DFT results

Q: What does DFT-PBEsol give for SnGe4C2Si (I-4)?
A: The strong-absorption edge at α = 10 × 10⁴ cm⁻¹ is 1.601 eV, the reflectivity R(λ = 589 nm) is 46.79 %, the real part of the complex refractive index at 589 nm is 4.888, the imaginary refractive index (589 nm) is 1.440, the real part of the complex refractive index at 193 nm is 1.342 and the imaginary refractive index (193 nm) is 2.713.

Q: What does DD-r2SCANH give for rock-salt aluminum nitride?
A: The computed largest gap near EF is 7.104 eV and the computed energy separation between the highest filled and lowest empty states is 7.104 eV.
Experimentally, AlN (hexagonal, P63mc) has a band gap of 6.28 eV (0 K).